r2SCAN+rVV10 run on YScAlN3 (space group Imm2, No. 44) finished: direction-averaged hole mass mh (harmonic mean) = 0.402 m₀
rVV10 run on ordered SnTe0.25S1.75 (space group P3m1, No. 156), +1.5% biaxial strain in the (0001) plane (remark: doubtful) finished: direction-averaged hole mass mh (harmonic mean) = 0.990 m₀
PBEsol run on Cs2PbZn2S4 (space group C2/m, No. 12) finished: direction-averaged hole mass mh (harmonic mean) = 1.124 m₀
r2SCAN run on K2SrTa2O7 (space group I4/mmm, No. 139), -3% uniaxial strain along [110] finished: direction-averaged hole mass mh (harmonic mean) = 2.011 m₀, E_strained − E_unstrained = 9.141 meV atom⁻¹, σ_uniaxial (tensile > 0) = -6.800 GPa
PBEsol run on Li2TiF6 (space group P42/mnm, No. 136), +2.4% biaxial strain in the (100) plane finished: direction-averaged hole mass mh (harmonic mean) = 4.006 m₀, E_strained − E_unstrained = 2.406 meV atom⁻¹, average in-plane stress (tensile positive) = 2.053 GPa
rVV10 run on C6H14O5 (space group C2, No. 5), at 6 GPa (remark: doubtful) finished: direction-averaged hole mass mh (harmonic mean) = 2.037 m₀
MS-PBEl run on C4H4I2 (space group P-1, No. 2) (remark: doubtful) finished: direction-averaged hole mass mh (harmonic mean) = 3.118 m₀
r2SCAN run on Sc3O4At (space group P4/mmm) finished: direction-averaged hole mass mh (harmonic mean) = 0.402 m₀, 50th-percentile optical transition energy = 6.570 eV
HSE06+D3 run on C22H12S4 (space group P-1), at 3 GPa (remark: doubtful) finished: direction-averaged hole mass mh (harmonic mean) = 3.217 m₀
rVV10 run on HgInTeI (space group P3m1, No. 156), +0.8% biaxial strain in the (0001) plane finished: direction-averaged hole mass mh (harmonic mean) = 0.256 m₀, E_strained − E_unstrained = 0.609 meV atom⁻¹, average in-plane stress (tensile positive) = 0.311 GPa
TM run on HfAl2F8 (space group C2/m, No. 12), -2% biaxial strain in the (010) plane finished: direction-averaged hole mass mh (harmonic mean) = 1.985 m₀
GLLB-SC run on ScBiO4 (space group Cmmm, No. 65) finished: direction-averaged hole mass mh (harmonic mean) = 1.929 m₀
PBEsol run on Cs2NaIrCl6 (space group Fm-3m) finished: direction-averaged hole mass mh (harmonic mean) = 2.543 m₀
PBEsol run on ZnInAlSeTe3 (space group P1, No. 1) finished: direction-averaged hole mass mh (harmonic mean) = 0.251 m₀
r2SCAN run on Mo2S2SeTe, sheet, +0.8% biaxial strain in its plane finished: direction-averaged hole mass mh (harmonic mean) = 4.388 m₀, E_strained − E_unstrained = 1.567 meV atom⁻¹, avg. in-plane σ2D (tension > 0) = 1.119 N/m
r2SCAN run on BiNbO4 (space group Cmc21, No. 36), -1% uniaxial strain along [100] finished: direction-averaged hole mass mh (harmonic mean) = 1.535 m₀, E_strained − E_unstrained = 1.276 meV atom⁻¹, σ_uniaxial (tensile > 0) = -2.863 GPa
PBEsol run on 4H-GeC (space group P63mc, No. 186), -4.5% uniaxial strain along [0001], other dimensions held finished: direction-averaged hole mass mh (harmonic mean) = 0.402 m₀, E_strained − E_unstrained = 37.39 meV atom⁻¹, σ_uniaxial (tensile > 0) = -22.80 GPa
r2SCAN run on Zn2Sb2O7 (space group C2/m, No. 12), -1.2% uniaxial strain along [001] (remark: doubtful: the cell may not be fully relaxed) finished: direction-averaged hole mass mh (harmonic mean) = 2.607 m₀, E_strained − E_unstrained = 0.187 meV atom⁻¹
r2SCAN run on Ga2Al4P5As (space group Cm), +2% biaxial strain in the (001) plane finished: direction-averaged hole mass mh (harmonic mean) = 0.318 m₀, E_strained − E_unstrained = 8.011 meV atom⁻¹, average in-plane stress (tensile positive) = 3.077 GPa
r2SCAN run on AgZn2GaS4 (space group Ama2, No. 40) finished: direction-averaged hole mass mh (harmonic mean) = 0.531 m₀, energy difference ΔE with respect to the I-42m ordered configuration = 44.33 meV atom⁻¹
TPSS run on Mg2CdZnS4 (space group P3m1) finished: direction-averaged hole mass mh (harmonic mean) = 0.584 m₀
SCAN run on C4H8N2O3 (space group P21), at 1 GPa finished: direction-averaged hole mass mh (harmonic mean) = 2.264 m₀
PBEsol run on Al6Si5 (space group R-3c, No. 167), +2% uniaxial strain along [0001], other dimensions held finished: direction-averaged hole mass mh (harmonic mean) = 0.332 m₀, E_strained − E_unstrained = 3.810 meV atom⁻¹, σ_uniaxial (tensile > 0) = 3.241 GPa
EV93 run on calcium ferrite-type CaAl2O4 (space group Pnma), at 4 GPa finished: direction-averaged hole mass mh (harmonic mean) = 1.428 m₀
rMS-RPBEl run on SrO2 (space group Pnma, No. 62) finished: direction-averaged hole mass mh (harmonic mean) = 1.750 m₀
r2SCAN+D3(BJ) run on MgSn2O3 (space group C2/m, No. 12), -2% biaxial strain in the (001) plane finished: direction-averaged hole mass mh (harmonic mean) = 0.898 m₀, E_strained − E_unstrained = 7.782 meV atom⁻¹, average in-plane stress (tensile positive) = -3.631 GPa
PBEsol run on CaTiCl6 (space group R-3) finished: direction-averaged hole mass mh (harmonic mean) = 1.108 m₀, polycrystalline shear modulus in the Voigt-Reuss-Hill approximation = 12.40 GPa, Young's modulus (Voigt–Reuss–Hill average) = 30.70 GPa, C11 = 34.07 GPa, C12 = 6.00 GPa
PBEsol run on CsPbI3 (space group Cmcm, No. 63) (remark: doubtful) finished: direction-averaged hole mass mh (harmonic mean) = 0.495 m₀
PBEsol run on InGa6N7 (space group R3m, No. 160), -1.5% uniaxial strain along [1-100] finished: direction-averaged hole mass mh (harmonic mean) = 0.504 m₀, E_strained − E_unstrained = 2.159 meV atom⁻¹, σ_uniaxial (tensile > 0) = -3.709 GPa
vdW-DF3-opt2 run on Ba2SrCl6 (space group P-62m, No. 189) finished: direction-averaged hole mass mh (harmonic mean) = 1.173 m₀, polycrystalline shear modulus in the Voigt-Reuss-Hill approximation = 19.06 GPa, Young's modulus (Voigt–Reuss–Hill average) = 49.49 GPa, C11 = 67.26 GPa, C12 = 32.58 GPa
mBEEF run on XeF2 (space group I4/mmm, No. 139), -0.75% uniaxial strain along [001] finished: direction-averaged hole mass mh (harmonic mean) = 2.015 m₀
PBEsol run on MgSbTe2Cl (space group C2/m, No. 12) finished: direction-averaged hole mass mh (harmonic mean) = 0.477 m₀, polycrystalline shear modulus in the Voigt-Reuss-Hill approximation = 15.05 GPa, Young's modulus (Voigt–Reuss–Hill average) = 37.76 GPa, ν (Hill average) = 0.254, longitudinal acoustic velocity (polycrystalline average) = 3.059 km s⁻¹